DFT results

La0.5Bi0.5Ga0.5Sc0.5O3/KTaO3 on a (001) BaTiO3 substrate was studied in a dielectric-dependent hybrid+SOC, where its valence band step from KTaO3 to La0.5Bi0.5Ga0.5Sc0.5O3 equals 0.934 eV, its calculated energy gap of La0.5Bi0.5Ga0.5Sc0.5O3 equals 3.845 eV and its calculated energy gap of KTaO3 equals 3.768 eV. BaTiO3/Ag0.5K0.5NbO3 on a (001) BaTiO3 substrate was studied in a dielectric-dependent hybrid+SOC, where its valence band step from Ag0.5K0.5NbO3 to BaTiO3 equals -0.116 eV, its calculated energy gap of BaTiO3 equals 3.187 eV and its calculated energy gap of Ag0.5K0.5NbO3 equals 2.712 eV.